Within HSE06, a Si vacancy near the interface of SiO2 on Si0.75Ge0.25(110) strained to Si (0.8 Å into the Si0.75Ge0.25 from interface 2, at a site bonded to 1 O + 3 Si) (remark: one site in one model; one charge is only metastable; includes a wider rearrangement of the stack; its rebonding leaves an atom further out short of a bond; not converged with the cell's size; this method missed its lab check) is found to have a vertical transition level relative to the valence band maximum of Si0.75Ge0.25, q = +2 → +1 of -0.19 eV, a Franck-Condon relaxation energy in charge state +1 after the vertical transition from +2 of 0.22 eV and a mass-weighted displacement ΔQ between charge states +2 and +1 of 2.4 amu^½ Å.